Computed values

* Ge, chromium at a substitutional site, at the measured lattice, charge 0, spin 1, about Td symmetry, nucleus: Ge with 4 Ge at 2.44 to 2.45 Å, 4.01 Å from the atom with the most spin, mean of 12 alike: r²SCAN on HSE06 geometries (remark: may be spin-contaminated) Voronoi atomic spin population ρ -0.011 electrons
* clean Ir(111), band of the umbrella of CH3 bonded to Si (3 modes per cell) at the reacting site before the step Cl* + SiMe3* → SiMe3Cl (earlier: SiMe3Cl dissociates at its bond to Cl), 1.0 nm² surface cell: rev-vdW-DF2 (remark: such values missed their lab check in r2SCAN+rVV10) intensity-weighted mean harmonic frequency 1225 cm-1
* HfZrO4 (hafnium zirconium oxide) (Pc, #7), carbon dopant on an oxygen site next to a strontium dopant on a hafnium site, polar orthorhombic phase, Hf and Zr in alternate (001) planes, charge -1, spin 1/2, on the O site with 2 Hf and 1 Zr at a mean 2.11 Å, about C1 symmetry, nucleus: O with 1 C at 1.45 Å, 2 Zr at 2.27 to 2.28 Å and 2 Hf at 2.28 to 2.60 Å, 1.45 Å from the atom with the most spin: PBEsol on HSE06 geometries Fermi contact hyperfine coupling a_iso of ¹⁷O -3.61 MHz, anisotropic ¹⁷O hyperfine coupling constant b (A∥ = a + 2b) -13.9 MHz, CQ(¹⁷O) -6.46 MHz, Voronoi atomic spin population ρ 0.089 electrons
* Al3Hf (I4/mmm), free-standing 0.7 nm thick (112) film, D022 structure, 3 atomic layers, 300 K, current along [11-1]: RPBE on rescaled r²SCAN geometries (remark: not checked against measurements) ballistic conductance per unit width for a Fermi level shift of -0.2 eV 4.21 G₀/nm, ballistic conductance per unit width for a Fermi level shift of -0.1 eV 4.28 G₀/nm, ballistic conductance per unit width for a Fermi level shift of +0.1 eV 3.98 G₀/nm, ballistic conductance per unit width for a Fermi level shift of +0.2 eV 4.54 G₀/nm
* R3m InGaZnO4 with B substituted for 6.25% of the Ga atoms (7.7×10²⁰ cm⁻³), ordered uncharged dopants of point symmetry m, crystal with separate gallium and zinc layers, r2SCAN-optimized lattice of the undoped material, spin-orbit effects ignored: TASK on r²SCAN geometries (remark: not checked against measurements; the valence band edge is ill-defined) theoretical mean energy of the in-gap dopant band (VBM = 0) 0.28 eV, theoretical in-gap impurity band minimum (energy above the VBM) 0.26 eV, theoretical upper edge of the in-gap impurity band relative to the VBM 0.31 eV, electron filling of the in-gap dopant band 100 %, weight of the in-gap impurity states on the B site 0.0 %, percentage of the dopant-induced band in the gap residing on the atoms next to boron 28 %
* rhombohedral LaAlO3 (R-3c), Ag migration by the interstitial mechanism, path: the lowest for long-range travel, charge +1: r²SCAN (remark: not checked against measurements) migration energy barrier 1.35 eV
* β-Si3N4 (P63/m), Hf on Si's site next to Hf on Si's site, charge -1, spin 1/2, about C1 symmetry, nucleus: Si with 4 N at 1.68 to 1.74 Å, 3.24 Å from the atom with the most spin: PBEsol on HSE06 geometries (remark: the isotropic part lacks core polarization) ²⁹Si a_iso -8.09 MHz, anisotropic HF interaction constant b for ²⁹Si (defined by A∥ = a + 2b) -0.61 MHz
* ceria (CeO2) (Fm-3m), Se on O's site: HSE06 minimum Se–O interatomic distance in charge state +6 1.73 Å, magnitude of the Se displacement from its lattice site for defect charge +6 2.03 Å, minimum Se–Ce interatomic distance in charge state 0 2.64 Å, magnitude of the Se displacement from its lattice site for defect charge 0 0.00 Å
* vacant arsenic site near the boundary between the Al2O3 overlayer and gallium-terminated GaAs(001), at 7.6 Å into GaAs off interface 1, the cation-terminated GaAs (001) upper face bordering Al2O3, with bonds to 4 Ga: HSE06 (remark: one site in one model; the defect moves or rebonds away from this site; not converged with the cell's size; this method missed its lab check) disproportionation energy U_eff for 2 D^q → D^(q+1) + D^(q−1), q = -1 0.66 eV, disproportionation energy U_eff for 2 D^q → D^(q+1) + D^(q−1), q = -2 -0.57 eV
* non-crystalline Ga-Zn oxide of metal composition Ga:Zn = 1:5, Zn atom (neighbours O at 1.87, 2.00 and 2.31 Å; H at 1.54 Å; nearest metal Ga at 2.82 Å; 1.54 Å from the defect) at interstitial H (charge -1; as H on metal; nearest metals Zn at 1.5 Å, Zn at 2.0 Å, Zn at 2.7 Å, Zn at 2.8 Å and Zn at 3.0 Å): HSE06 on r²SCAN geometries (remark: such values missed their lab check; a learned potential made the glass; usually not the lowest form at this charge; the sign means little, as η is near 1) ⁶⁷Zn NQCC (C_Q) -41.7 MHz, η (EFG) 1
* interstitial O in amorphous In-Ga oxide (In:Ga = 1:5), mean over 3 sites with 2 In + 1 Ga around the defect's anion: HSE06 (remark: a learned potential made the glass; not checked against measurements; a lower hop is often missed) lowest single-hop barrier (charge -2, the spare oxide ion moves on) 1.05 eV
* clean Ta(110), Cl atom (in Cl4W; bonded to W, and to 3 Ta of the surface; one of 4 alike) of the adsorbed product of the step WCl5 → WCl4* + Cl*, θ = 0.81 nm⁻²: RPBE ΔSCF on r²SCAN+rVV10 geometries (remark: its lab check passed, but had no case like this; the product may have lower forms) Cl 2p3/2 core-level binding energy (CLBE, Fermi-level reference, aligned to one measured peak) 200.21 eV
* β-Ga2O3, clean (010) surface, ordered monolayer of the sulfonic acid C4H10O3S (R-SO3H → RSO3* + H*, R = butyl, H* on a surface anion), coverage 2.91 molecules nm⁻², 2 per surface cell: r²SCAN+rVV10 on rev-vdW-DF2 geometries (remark: this kind of calculation missed its lab check; such changes were mostly too negative) work function shift ΔΦ on coating (vacuum-level step, excluding band bending) -0.45 eV
* non-crystalline In-Ga oxide of metal composition In:Ga = 3:1, O atom (neighbours Ga at 1.95 Å (which has 6 O), In at 2.00 Å (4 O), In at 2.08 Å (5 O)), defect-free, melt-quenched sample 5, broadened by 1 eV, energy scale aligned to the experimental peak of ZnO: r²SCAN with half a core hole (remark: not checked against measurements; a learned potential made the glass) O K-edge XAS peak cross-section (1st of 5 peaks) 0.67 Mb, O K-edge XAS intensity at the top of peak 2 of 5 (as a cross section) 0.88 Mb, maximum cross-section of the 3rd of 5 peaks in the O K-edge absorption spectrum 0.75 Mb, photoabsorption cross-section σ at O K-edge peak 4 of 5 0.78 Mb, photoabsorption cross-section σ at O K-edge peak 5 of 5 0.53 Mb
* α-Al2O3(0001) (hydroxylated, bridging OH: 15.3 nm⁻²), band of the symmetric C-H stretch of CH2 bonded to two C (one mode per cell) at the reacting site after the step O-H* + Si(nPr)Cl3 → O-Si(nPr)Cl2* + HCl, 1.4 nm² surface cell: rev-vdW-DF2 (remark: the product may have lower forms) average bond length for the stretching mode 1.104 Å
* non-crystalline In-Zn oxide of metal composition In:Zn = 1:2, O atom (bonded to 1 In and 3 Zn; 3.82 Å from the defect) at interstitial H (charge -1; as H on metal; nearest metals Zn at 1.8 Å, In at 2.0 Å, Zn at 2.8 Å, Zn at 3.0 Å and In at 3.0 Å): r²SCAN (remark: not checked against measurements; a learned potential made the glass; usually not the lowest form at this charge; without the cell's charged background, about 0.2 eV higher per unit of positive charge; with the core hole its sign may differ) ΔEB(O 1s, initial state) with respect to the pristine-film O average -0.63 eV, defect-induced initial-state shift in the O 1s binding energy of the same atom -0.16 eV
* first intermediate in the aqueous cleavage of the Ge-Ge bond of Ge(OH)2-Ge on an edge of a ten-atom cage cut from germanium and capped with H, as on a (100) face (a cluster model of germanium) by F⁻, 3 further explicit waters, etchant at 1 mol/L, associative path; at this point: adduct: ωB97M-V/SMD//B3LYP-D4 Wiberg bond index (WBI) for the Ge-Ge bond to the departing group 0.91, q_IAO(central Ge) 0.98 e, q_IAO(leaving Ge) 0.02 e, Ge–F Wiberg index for the newly created bond 0.27
* protolytic elimination of HCl from RuHCl(CO)3 + H2 to form RuH2(CO)3 in the gas phase: collision-limit rate theory on CCSD(T)//ωB97X-D3(BJ) (remark: the same calculation in ωB97M-V missed its lab check on rates; no saddle was found, and the real rate may be far lower) upper bound on log10 k_HPL at 100 °C (k in cm³/molecule/s) -19.7, upper bound on log10 k_HPL at 200 °C (k in cm³/molecule/s) -17.2, upper bound on log10 k_HPL at 300 °C (k in cm³/molecule/s) -15.5, upper bound on log10 k_HPL at 400 °C (k in cm³/molecule/s) -14.4
* O loss from WO2Cl2* to give WOCl2* and O* on the Si-terminated (112) facet of tetragonal-phase WSi2 already covered by 12.1 O adatoms per nm², supercell area of 1.24 nm²: optB88-vdW//rev-vdW-DF2 (remark: the same calculation in rev-vdW-DF2 missed its lab check on clean surfaces' barriers; the surface itself rearranges; the layer rearranges into a higher form than its reference, and a lower one may exist; an adsorbed state may be short-lived; it may split as it lands; the barrier may be far too high, as the path may not begin at the reactant's lowest pose; may include a further rebuilding of the surface; only an estimate, as no saddle converged) barrier height from the adsorbed reactant to the transition state 0.26 eV
* Mn substitution for Si at the (131) TB of C54 TiSi2, solute coverage of one atom per 0.73 nm², a < b < c setting: RPBE (remark: not checked against measurements) effect of solute on work of separation, per solute atom, Rice-Wang (positive = cohesion-enhancing, negative = embrittling), ground-state solute site on either fracture surface -0.18 eV
* gaseous ZrCl3(dmae), name: trichloro(2-dimethylaminoethoxo)zirconium: r²SCAN-D4//ωB97X-D3(BJ) (remark: not checked against measurements) VIE 9.57 eV, adiabatic ionization energy (AIE) including structural rearrangement of the cation 8.10 eV, vertical electron affinity 0.33 eV, EA_adiab 0.75 eV, vertical photodetachment energy of the anion 1.17 eV
* the reaction Ru(CH2CHCHCH2)(PhEt)* + O* → Ru(PhEt)* + CH2CHCHCH2O* on Ru(10-11), PhEt: ethylbenzene: rev-vdW-DF2 (remark: this method missed its lab check; an adsorbate's ring lies on the surface, and has nearly left its metal; the barrier may be far too high, as the path may not begin at the reactant's lowest pose; an earlier saddle may be higher) activation energy Ea (reference: reactants adsorbed separately) 2.25 eV
* an N vacancy near the interface of SiO2 on Si3N4 (model 2), 2.2 Å into the amorphous Si3N4 from interface 2, at a site bonded to 3 Si: HISS (remark: one site in one model; a metastable level in HSE06; the glass itself may hold the carrier; the same calculation in HSE06 missed its lab check) defect level (-1/-2) above EV of a-Si3N4 5.11 eV
* rutile TiO2 (P42/mnm), Fe on Ti's site, net spin 4 μB at charge +2 and 3 μB at charge +1: HSE06 (remark: one charge is never the lowest (negative U); the spin is unsure; depends on the cell's size; such energies were too low in their lab check) Eem for electron capture at q = +2 (vertical, if radiative) 2.05 eV
* the reaction Si2Cl6* → SiCl2SiCl3* + Cl* on Si-terminated NbSi2(10-12) precovered with 7.8 Cl per nm², 1.53 nm² cell: harmonic transition-state theory on RPBE//rev-vdW-DF2 (remark: the surface itself rearranges; counts from the reactant's rearranged layer; only an estimate, as no saddle converged; may be too fast, as any rise to the separated fragments isn't counted) log₁₀ of the reaction probability per gas-surface collision at 300 °C, without blocking by the layer -40.7
* MgO (magnesium oxide), nitrogen dopant on an oxygen site next to a nitrogen dopant on an oxygen site, charge +2, D2h symmetry, local vibrational mode: the 2nd highest of 2: r²SCAN (remark: its lab check passed, but had no case like this) ω_harm 748 cm-1, harmonic vibrational wavenumber after double ¹⁴N → ¹⁵N substitution of the defect's two N atoms 738 cm-1
* the reaction CH3N* → CH3* + N* on Al/Cu-terminated θ-CuAl2(101): RPBE//rev-vdW-DF2 (remark: not checked against measurements; the surface itself rearranges) ΔE_rxn (species adsorbed separately) -0.17 eV
* reconstructed OH-terminated amorphous InGaZnO4 surface after OH-to-Cl exchange at 3.4 nm⁻², recoil ejection of Zn from the surface, Zn given 14.59 eV along the outward surface normal, 3 Zn-O and 1 Zn-Cl bonds to the rest of the surface, Δz = 1.79 Å below the highest atom, 1.16 nm² cell, 0 K, single run: r²SCAN molecular dynamics (remark: a learned potential made the glass) outgoing polar angle θ_out of ZnO at the point of escape 36 °, lateral KE of the ejected ZnO as it comes clear 0.62 eV, ro-vibrational KE of ZnO upon detachment from the surface 0.07 eV, kinetic energy in the slab upon escape of the ZnO species 2.13 eV, maximum atomic displacement in the slab as the ZnO clears the surface 1.28 Å
* the reaction Al(CH3)3* + NiCl2* → Al(CH3)3Cl* + NiCl* on Al-terminated Ni2Al3(10-11): RPBE//rev-vdW-DF2 (remark: further bonds break past the saddle) activation energy Ea (reference: reactants adsorbed separately) 0.91 eV
* bilayer of α-In2Se3-type Al2Te3 (fourfold side down) midway between AbBcA BcCaB and AbBcA CaAbC stacking, anion positions in capital letters, lowest atomic plane first: LDA (remark: not checked against measurements; rough, as the gap is nearly or fully closed) energy above the AbBcA BcCaB stacking 25.80 meV per unit cell, interlayer distance between facing atomic planes 3.461 Å, electrostatic potential difference (vacuum above minus vacuum below) -2060.6 mV
* Si, selenium at a substitutional site next to zinc at a substitutional site, charge +1, spin 1/2, about Cs symmetry, nucleus: Si with 4 Si at 2.35 to 2.36 Å, 3.8 Å from the atom with the most spin, mean of 2 alike, the lower in isotropic coupling's size of 2 such: DD-PBE0 on HSE06 geometries (remark: probably depends on the cell's size) Voronoi atomic spin population ρ 0.014 electrons
* adsorbed cyclic C(CH2)CHCHCHCH on the HfN(100) surface exposing both Hf and N: RPBE//rev-vdW-DF2 (remark: the same calculation in rev-vdW-DF2 missed its lab check) energy of adsorption (negative = exothermic) -1.99 eV, E_f (vs. CH4(g), H2(g)) 6.44 eV